Calculated properties

Crystal; Theory; Remark; Segregation energy from its most stable site in bulk Mo (negative if bound) [eV]
Re migration along the Σ9 (114)[1-10] symmetric tilt GB of bcc Mo; GGA-PBEsol; the same calculation in r2SCAN missed its lab check; -0.53